According to DFT (PBEsol), NiNbO3 [R-3c, #167] has a density of states within about 0.2 eV of the Fermi level of 0.737 states/eV per atom, a spin polarisation near the Fermi level of -97.78 % and a largest spin moment on one atom of 0.992 μB.